DFT results

## amorphous In-Ga-Zn oxide (In:Ga:Zn = 5:1:3), O atom (bonded to 3 In; 2.77 Å from the defect) at an O vacancy holding one H (charge +1; as H on metal; the missing O was bonded to 3 In and 1 Zn; nearest metals In at 2.0 Å, In at 2.2 Å, Zn at 2.2 Å, In at 2.7 Å and In at 3.5 Å)
r2SCAN results
remark: such values missed their lab check; a learned potential made the glass
quadrupole coupling C_Q of ¹⁷O: 5.07 MHz
field-gradient asymmetry η: 0.09

## aqueous-phase reaction of H2O with Ge(OH)3-GeH3 (Ge cluster model) that breaks the Ge-Ge bond, pure water, 3 explicit water molecules added, via the associative pathway
LC-ωPBE-D3(BJ)/SMD//B3LYP-D4 results
remark: this method missed its lab check; the change with temperature is unreliable; ωB97M-V's barriers for Ge and SiGe are far above those from measured etch rates
log10 of the Eyring rate per bond in s⁻¹ (80 °C, in pure water): -13.7
log10 of the Eyring rate per bond in s⁻¹ (160 °C, in pure water): -10.5

## oxygen vacancy in amorphous mixed In–Ga oxide, metal ratio In:Ga = 3:1, sample #4 (180 atoms), Fermi level at the CBM, relative to ½O2
HSE06 results
remark: a learned potential made the glass; not checked against measurements; the highest saddle's energy is only estimated; corrected for the glass's own relaxation; a lower path may be missing
lowest formation energy plus long-range migration barrier (charge +2): 2.31 eV

## gallium substituting for germanium in a free-standing black-phosphorus-like puckered GeSe monolayer
r2SCAN+rVV10 results
remark: such values missed their lab check
transition level above valence band (+1/0): 0.24 eV
transition level below conduction band (+1/0): 1.37 eV
transition level relative to the vacuum level (+1/0): -4.75 eV
transition level above valence band (0/-1): 0.88 eV
transition level below conduction band (0/-1): 0.73 eV
transition level relative to the vacuum level (0/-1): -4.11 eV

## the reaction HCHO* → HCO* + H* on Al/Rh-terminated RhAl(110)
optB88-vdW//rev-vdW-DF2 results
remark: the same calculation in rev-vdW-DF2 missed its lab check
activation barrier from the adsorbed reactant: 0.51 eV
energy of the transition state relative to the gas-phase reactant: -0.73 eV

## the gas-phase reaction TiCpH(OMe)2 → TiCp(OMe) + MeOH
transition-state theory on CCSD(T)//PBE0-D3(BJ) results
remark: not checked against measurements; the saddle lies below the separated products; the products need a change of spin
log10 of the high-pressure rate constant in s⁻¹ (200 °C): -10.5
log10 of the high-pressure rate constant in s⁻¹ (300 °C): -6.2
log10 of the high-pressure rate constant in s⁻¹ (400 °C): -3.2

## single cobalt adatom at the B-type step edge, with its triangular microfacet, on platinum (111)
PBEsol results
energy at the step's foot relative to the terrace: -0.747 eV

## Si(111)-H surface, reaction SiH4(g) + H* → SiH3* + H2(g) (exchange with a surface group; the molecule's Si atom gives one of its own H atoms to the leaving group, and takes the surface's) at a surface Si atom, in-plane supercell area 1.15 nm²
RPBE//r2SCAN+rVV10 results
remark: not checked against measurements
activation barrier (from the adsorbed state): 2.27 eV
transition-state energy (relative to the separated reactants): 2.36 eV
reverse barrier (from the adsorbed products): 2.31 eV
overall barrier (largest rise from any state to a later one, desorption included): 2.36 eV

## Sc adatom on Al-terminated L12 Al3Sc(210), bulk-truncated surface, most stable termination
RPBE results
remark: the same calculation in r2SCAN missed its lab check on pure metals' adatoms; a lower path may exist; uses lower magnetic states in which it wasn't relaxed; this ideal face wouldn't be stable in equilibrium
migration barrier (across [001]): 2.02 eV

## amorphous In-Ga-Zn-O (In:Ga:Zn = 10:1:1), In atom (bonded to 6 O at 2.12 to 2.44 Å), pristine structure from quench run 2
r2SCAN results
remark: such values missed their lab check, which had only other elements; a learned potential made the glass
quadrupole coupling C_Q of ¹¹⁵In: 169 MHz
field-gradient asymmetry η: 0.58

## vacancy-compensated Ba-doped ZrO2 in the antipolar Pbca structure, 3.12% Ba on cation sites, 1.56% V_O on O sites, in-plane cell vectors of the polar phase's (001) plane scaled by +3% biaxial strain, own orientation of lowest energy, one special quasi-random Zr31BaO63 cell
r2SCAN+rVV10 results
volume per cation site: 34.98 Å³
mean in-plane stress (positive if tensile): 9.0 GPa

## an adlayer of SiH on Ni(111), 0.85 nm² cell
r2SCAN+rVV10//rev-vdW-DF2 results
remark: not checked against measurements; at best metastable in rev-vdW-DF2
mean formation energy per adsorbate (15.3 per nm², against SiH4(g) and H2(g)): -0.75 eV

## gas-phase reaction SiH3OCH(CH2N(CH3)2)(CH3) → SiHOCH(CH2N(CH3)2)(CH3) + H2
transition-state theory on ωB97M(2)//PBE0-D3(BJ) with Lindemann falloff results
remark: the same calculation in ωB97M-V missed its lab check on main-group rates
log10 of the rate constant in s⁻¹ (300 °C, in 100 Pa of N2): -11.1

## reaction Rh(CH3C(O)CHC(CH2)O)(acac)2* → Rh(acac)2* + CH3C(O)CHC(CH2)O* on Si-terminated MnP-type RhSi(011) (axes b < a < c), acac: acetylacetonate
harmonic transition-state theory on optB88-vdW//rev-vdW-DF2 results
remark: the same calculation in rev-vdW-DF2 missed its lab check on barriers; the barrier may be too low, as DFT didn't follow the whole path; the saddle is mainly another motion than the bond's breaking
log10 of the forward rate constant in s⁻¹ (200 °C): 0.4
log10 of the forward rate constant in s⁻¹ (300 °C): 2.6
log10 of the forward rate constant in s⁻¹ (400 °C): 4.1
log10 of the backward rate constant in s⁻¹ (300 °C, per site at unit coverages): -11.1

## bare (-111) surface of monoclinic ZrO2, Si atom (bonded to 2 N and 2 C) of intact adsorbed SiMe2(NMe2)2, coverage 0.75 × 10¹⁴ cm⁻²
HSE06 ΔSCF on r2SCAN+rVV10 geometries results
remark: not checked against measurements
core-level Si 2p3/2 binding-energy shift (relative to Si bonded to 2 N and 2 C in gaseous SiMe2(NMe2)2): 0.85 eV

## TiN (100), bare, bis(ethylcyclopentadienyl)ruthenium adsorbed on a full inhibitor layer of aniline (bound by aniline → C6H6N* + ½ H2; 4.5 per nm²), less one molecule per cell,, in-plane cell area 1.78 nm²
rev-vdW-DF2//r2SCAN+rVV10 results
remark: not checked against measurements; its electronic state is in doubt
molecular adsorption energy (negative if bound): -0.75 eV

## silanol-terminated (101) alpha-cristobalite SiO2 with 4.9 Q³ Si-OH sites per nm², ordered monolayer of the aminosilane C12H29NSi (O-H* + R-SiMe2(NMe2) → O-SiMe2R* + HNMe2, R = octyl), grafting density 2.45 molecules/nm², 2 per simulation cell
rev-vdW-DF2 results
remark: this kind of calculation missed its lab check
monolayer thickness (from the uncoated surface's top atom to the molecules', not counting H): 6.8 Å

## substitutional Cl on the O site in amorphous In-Ga-O (In:Ga = 1:5), at the oxygen site whose three bonds to gallium measured 1.87, 1.91 and 1.92 Å before defect formation
DD-PBE0 results
remark: a learned potential made the glass; not checked against measurements; one site in one model
reaction energy of filling the O vacancy (negative if favourable) (from ½Cl2, charge 0 when empty and +1 when filled, Fermi level at the conduction band minimum): -1.08 eV
reaction energy of filling the O vacancy (negative if favourable) (from ½Cl2, charge +2 when empty and +1 when filled, Fermi level at the conduction band minimum): -1.71 eV

## low-density a-InGaZnO4 model with ρ = 5.24 g·cm⁻³, O atom (neighbours Ga at 1.87 Å (which has 4 O), In at 2.06 Å (4 O), Zn at 2.14 Å (4 O); 2.46 Å from the defect) at an O vacancy (charge +2; the missing O was bonded to 2 Ga and 1 Zn; nearest metals Zn at 1.7 Å, Ga at 2.6 Å, Ga at 2.8 Å, Ga at 3.6 Å and Ga at 3.7 Å)
r2SCAN results
remark: not checked against measurements; a learned potential made the glass; includes a lasting rearrangement of the glass; without the cell's charged background, about 0.2 eV higher per unit of positive charge; with the core hole its sign may differ
initial-state O 1s binding-energy shift (relative to its element's mean in the defect-free film): 1.15 eV
initial-state O 1s binding-energy shift (relative to the same atom without the defect): 0.52 eV

## clean Si-Co-Si trilayer-terminated CoSi2(111), C atom (in CH3Al; bonded to 3 H and Al) of reacted AlMe3 (split into CH3Al (on Co and Si) and 2 × CH3 (on Si)), coverage 0.91 × 10¹⁴ cm⁻²
r2SCAN+rVV10 results
remark: other products may be lower
bond length C-H: 1.09 Å
bond length C-Al: 1.96 Å
height above the adsorbate-free surface's top heavy atom: 3.2 Å

## reaction Rh(acac)(CO)2(g) + 3/2 Al(CH3)3(g) → Rh(s) + 3/2 Al(acac)(CH3)2(g) + 1/8 Hacac(g) + 3/8 CO2(g), Hacac: acetylacetone (enol), acac: acetylacetonate
ωB97M-V with measured sublimation enthalpies results
remark: this method missed its lab check
reaction enthalpy at 298 K: -4.73 eV

## a-HfO2 on a-In3GaZn2O8, Zn atom (bonded to 4 O at 1.96 to 2.02 Å; 2.2 Å from the defect's centre; 1.5 Å into the amorphous In3GaZn2O8 from the interface) at an O vacancy (charge +2; 1.6 Å into the amorphous In3GaZn2O8 from the interface) in a stack
r2SCAN ΔSCF on HSE06 geometries results
remark: atoms' shifts narrowly missed their lab check; one small model of the interface; includes a wider rearrangement of the stack
core-level Zn 2p binding-energy shift (relative to the same atom without the defect): 0.70 eV

## bare (0001) face of ruthenium, reaction MoCl5 → MoCl4* + Cl* at a full inhibitor layer of acetic acid (bound by AcOH → C2H3O2* + ½ H2; 7.6 per nm²), less one molecule per cell,, surface cell area 1.57 nm², p = 10 Pa
transition-state theory on r2SCAN+rVV10 results
remark: not checked against measurements; from a constrained structure, not a true saddle; the adsorbed precursor is ionized, so this holds only at about one per cell; the inhibitors move aside, over an unknown barrier; the top may be a constrained point on the way into the layer; with estimated vibrations
log10 of the prefactor of the reaction from the adsorbed state in s⁻¹ (400 °C): 12.2
log10 of the rate constant of the reaction from the adsorbed state in s⁻¹ (400 °C): 8.3

## SiBCN glass (H atomic fraction 8%, model stoichiometry Si28B24N54C8H10), reaction B-C + H2O → B-OH + H-C of one molecule with one B-C bond, averaged over 3 representative bonds
r2SCAN on r2SCAN+rVV10 geometries results
remark: barely checked against measurements; the glass is a bond-switching model; this glass's gap and easiest reactions may be those of defects; probably about 0.2 eV too low, to judge by coupled cluster on molecules; many such bonds gave no path; at some sites a higher saddle may lie on the way
transition-state energy (relative to the free gas and the empty glass): 1.34 eV
activation barrier (from the molecule's lowest state beside the bond): 1.76 eV